1. hcp Ru (space group P63/mmc): r2SCAN (remark: not checked against measurements) ballistic conductance per unit area across the (0001) plane 1.68 ×10¹⁵ S/m², ballistic conductance per unit area across the (10-10) plane 1.41 ×10¹⁵ S/m², ballistic conductance per unit area across the (11-20) plane 1.47 ×10¹⁵ S/m², ballistic conductance per unit area across the (10-11) plane 1.62 ×10¹⁵ S/m², average Sharvin conductance per unit area over all plane orientations 1.63 ×10¹⁵ S/m²
2. YCuSi (space group P6<sub>3</sub>/mmc), relaxed using the r2SCAN functional: LAK ballistic conductance per unit area across the (0001) plane 0.196 ×10¹⁵ S/m², ballistic conductance per unit area across the (10-10) plane 0.288 ×10¹⁵ S/m², ballistic conductance per unit area across the (11-20) plane 0.292 ×10¹⁵ S/m², ballistic conductance per unit area across the (10-11) plane 0.275 ×10¹⁵ S/m²
3. TiIrGe (space group Pnma), r2SCAN-relaxed structure, b < a < c: r2SCAN ballistic conductance per unit area across the (111) plane 0.422 ×10¹⁵ S/m²
4. gamma-TiAl (space group P4/mmm): LAK (remark: not checked against measurements) ballistic conductance per unit area across the (001) plane 0.720 ×10¹⁵ S/m², ballistic conductance per unit area across the (100) plane 0.824 ×10¹⁵ S/m², ballistic conductance per unit area across the (110) plane 0.837 ×10¹⁵ S/m², ballistic conductance per unit area across the (101) plane 0.829 ×10¹⁵ S/m², ballistic conductance per unit area across the (111) plane 0.844 ×10¹⁵ S/m², average Sharvin conductance per unit area over all plane orientations 0.819 ×10¹⁵ S/m²
5. Zr<sub>5</sub>Sn<sub>3</sub>Se (space group P6<sub>3</sub>/mcm), relaxed using the r2SCAN functional: PBEsol ballistic conductance per unit area across the (0001) plane 0.291 ×10¹⁵ S/m², ballistic conductance per unit area across the (10-10) plane 0.177 ×10¹⁵ S/m², ballistic conductance per unit area across the (11-20) plane 0.181 ×10¹⁵ S/m², ballistic conductance per unit area across the (10-11) plane 0.260 ×10¹⁵ S/m²
6. ZrCo<sub>3</sub>B<sub>2</sub> (space group P6/mmm), relaxed using the r2SCAN functional: LAK (remark: the lattice has imaginary phonons at 295 K in one or more functionals) ballistic conductance per unit area across the (0001) plane 1.02 ×10¹⁵ S/m², ballistic conductance per unit area across the (10-10) plane 0.381 ×10¹⁵ S/m², ballistic conductance per unit area across the (11-20) plane 0.378 ×10¹⁵ S/m², ballistic conductance per unit area across the (10-11) plane 0.881 ×10¹⁵ S/m²
7. NaCl-type LuBi, relaxed using the r2SCAN functional: HSE06 (remark: without dispersion, so weakly bound layers or chains may lie too far apart) ballistic conductance per unit area across the (001) plane 0.0907 ×10¹⁵ S/m², ballistic conductance per unit area across the (110) plane 0.0933 ×10¹⁵ S/m², ballistic conductance per unit area across the (111) plane 0.0951 ×10¹⁵ S/m²
8. L12 Pt<sub>3</sub>In (space group Pm-3m), relaxed using the r2SCAN functional: PBEsol ballistic conductance per unit area across the (001) plane 0.785 ×10¹⁵ S/m², ballistic conductance per unit area across the (110) plane 0.765 ×10¹⁵ S/m², ballistic conductance per unit area across the (111) plane 0.778 ×10¹⁵ S/m²
9. RbCu<sub>4</sub>Se<sub>3</sub> (space group P4/mmm), relaxed using the r2SCAN functional: LAK ballistic conductance per unit area across the (001) plane 0.0862 ×10¹⁵ S/m², ballistic conductance per unit area across the (100) plane 0.275 ×10¹⁵ S/m², ballistic conductance per unit area across the (110) plane 0.260 ×10¹⁵ S/m², ballistic conductance per unit area across the (101) plane 0.263 ×10¹⁵ S/m², ballistic conductance per unit area across the (111) plane 0.254 ×10¹⁵ S/m²
10. YZn<sub>3</sub> (space group Pnma), r2SCAN-relaxed structure, b < a < c: PBEsol ballistic conductance per unit area across the (001) plane 0.335 ×10¹⁵ S/m², ballistic conductance per unit area across the (100) plane 0.417 ×10¹⁵ S/m², ballistic conductance per unit area across the (010) plane 0.487 ×10¹⁵ S/m², ballistic conductance per unit area across the (110) plane 0.468 ×10¹⁵ S/m², ballistic conductance per unit area across the (101) plane 0.428 ×10¹⁵ S/m², ballistic conductance per unit area across the (011) plane 0.474 ×10¹⁵ S/m²
11. YMgAg (space group P-62m), relaxed using the r2SCAN functional: PBEsol ballistic conductance per unit area across the (0001) plane 0.609 ×10¹⁵ S/m², ballistic conductance per unit area across the (10-10) plane 0.324 ×10¹⁵ S/m², ballistic conductance per unit area across the (11-20) plane 0.327 ×10¹⁵ S/m², ballistic conductance per unit area across the (10-11) plane 0.586 ×10¹⁵ S/m²
12. Ca<sub>2</sub>MgPd<sub>2</sub> (space group Immm): TASK (remark: not checked against measurements) ballistic conductance per unit area across the (001) plane 0.424 ×10¹⁵ S/m², ballistic conductance per unit area across the (100) plane 0.533 ×10¹⁵ S/m², ballistic conductance per unit area across the (010) plane 0.548 ×10¹⁵ S/m², ballistic conductance per unit area across the (110) plane 0.562 ×10¹⁵ S/m², ballistic conductance per unit area across the (101) plane 0.549 ×10¹⁵ S/m², ballistic conductance per unit area across the (011) plane 0.529 ×10¹⁵ S/m²
13. PdH (space group Fm-3m), relaxed using the r2SCAN functional: HSE06 (remark: the lattice has imaginary phonons at 295 K in one or more functionals) ballistic conductance per unit area across the (001) plane 0.830 ×10¹⁵ S/m², ballistic conductance per unit area across the (110) plane 0.842 ×10¹⁵ S/m², ballistic conductance per unit area across the (111) plane 0.825 ×10¹⁵ S/m²
14. Cu2HgSnTe4 (space group I-42m), r2SCAN structure: r2SCAN (remark: without dispersion, so weakly bound layers or chains may lie too far apart; its Fermi surface is small, so slight doping could change this greatly; it has a gap, or nearly one, in some functional, so may be no metal) ballistic conductance per unit area across the (001) plane 0.00781 ×10¹⁵ S/m², ballistic conductance per unit area across the (100) plane 0.00823 ×10¹⁵ S/m², ballistic conductance per unit area across the (110) plane 0.00848 ×10¹⁵ S/m², ballistic conductance per unit area across the (101) plane 0.00831 ×10¹⁵ S/m², ballistic conductance per unit area across the (111) plane 0.00847 ×10¹⁵ S/m²
15. NbNi<sub>3</sub> (space group Pmmn), after r2SCAN structural relaxation, unit cell with a < c < b: r2SCAN ballistic conductance per unit area across the (001) plane 0.362 ×10¹⁵ S/m², ballistic conductance per unit area across the (100) plane 0.616 ×10¹⁵ S/m², ballistic conductance per unit area across the (010) plane 0.666 ×10¹⁵ S/m², ballistic conductance per unit area across the (110) plane 0.609 ×10¹⁵ S/m², ballistic conductance per unit area across the (101) plane 0.541 ×10¹⁵ S/m², ballistic conductance per unit area across the (011) plane 0.538 ×10¹⁵ S/m²
16. YNiGe (space group Pnma), r2SCAN-relaxed structure, b < a < c: PBEsol ballistic conductance per unit area across the (001) plane 0.377 ×10¹⁵ S/m², ballistic conductance per unit area across the (100) plane 0.425 ×10¹⁵ S/m², ballistic conductance per unit area across the (010) plane 0.586 ×10¹⁵ S/m², ballistic conductance per unit area across the (110) plane 0.543 ×10¹⁵ S/m², ballistic conductance per unit area across the (101) plane 0.409 ×10¹⁵ S/m², ballistic conductance per unit area across the (011) plane 0.550 ×10¹⁵ S/m²
17. gamma-ZrH, relaxed using the r2SCAN functional: r2SCAN ballistic conductance per unit area across the (001) plane 0.718 ×10¹⁵ S/m², ballistic conductance per unit area across the (100) plane 0.401 ×10¹⁵ S/m², ballistic conductance per unit area across the (110) plane 0.403 ×10¹⁵ S/m², ballistic conductance per unit area across the (101) plane 0.543 ×10¹⁵ S/m², ballistic conductance per unit area across the (111) plane 0.499 ×10¹⁵ S/m²
18. BaMo<sub>3</sub>Se<sub>3</sub> (space group P6<sub>3</sub>/m), relaxed using the r2SCAN functional: r2SCAN ballistic conductance per unit area across the (0001) plane 0.345 ×10¹⁵ S/m², ballistic conductance per unit area across the (10-10) plane 0.0563 ×10¹⁵ S/m², ballistic conductance per unit area across the (11-20) plane 0.0558 ×10¹⁵ S/m², ballistic conductance per unit area across the (10-11) plane 0.310 ×10¹⁵ S/m²
19. LuZn<sub>3</sub> (space group Pnma), r2SCAN-relaxed structure, b < a < c: LAK ballistic conductance per unit area across the (111) plane 0.510 ×10¹⁵ S/m²
20. Y<sub>3</sub>WB<sub>7</sub> (space group Cmcm), after r2SCAN structural relaxation, unit cell with a < c < b: PBEsol ballistic conductance per unit area across the (111) plane 0.124 ×10¹⁵ S/m²
21. YCu<sub>2</sub>Ge<sub>2</sub> (space group I4/mmm), relaxed using the r2SCAN functional: LAK ballistic conductance per unit area across the (001) plane 0.394 ×10¹⁵ S/m², ballistic conductance per unit area across the (100) plane 0.411 ×10¹⁵ S/m², ballistic conductance per unit area across the (110) plane 0.394 ×10¹⁵ S/m², ballistic conductance per unit area across the (101) plane 0.412 ×10¹⁵ S/m², ballistic conductance per unit area across the (111) plane 0.398 ×10¹⁵ S/m²
22. Ni<sub>5</sub>Ga<sub>3</sub>Sn<sub>2</sub> (space group Cmcm), after r2SCAN structural relaxation, unit cell with a < c < b: r2SCAN with spin–orbit coupling ballistic conductance per unit area across the (001) plane 0.442 ×10¹⁵ S/m², ballistic conductance per unit area across the (100) plane 0.697 ×10¹⁵ S/m², ballistic conductance per unit area across the (010) plane 0.495 ×10¹⁵ S/m², ballistic conductance per unit area across the (110) plane 0.697 ×10¹⁵ S/m², ballistic conductance per unit area across the (101) plane 0.687 ×10¹⁵ S/m², ballistic conductance per unit area across the (011) plane 0.486 ×10¹⁵ S/m²
23. Pd5TlSe (space group P4/mmm), r2SCAN structure: LAK ballistic conductance per unit area across the (001) plane 0.317 ×10¹⁵ S/m², ballistic conductance per unit area across the (100) plane 0.324 ×10¹⁵ S/m², ballistic conductance per unit area across the (110) plane 0.369 ×10¹⁵ S/m², ballistic conductance per unit area across the (101) plane 0.350 ×10¹⁵ S/m², ballistic conductance per unit area across the (111) plane 0.374 ×10¹⁵ S/m²
24. Pt3Al (space group P4/mbm), r2SCAN structure: r2SCAN with spin–orbit coupling ballistic conductance per unit area across the (001) plane 0.362 ×10¹⁵ S/m², ballistic conductance per unit area across the (100) plane 0.484 ×10¹⁵ S/m², ballistic conductance per unit area across the (110) plane 0.500 ×10¹⁵ S/m², ballistic conductance per unit area across the (101) plane 0.468 ×10¹⁵ S/m², ballistic conductance per unit area across the (111) plane 0.484 ×10¹⁵ S/m²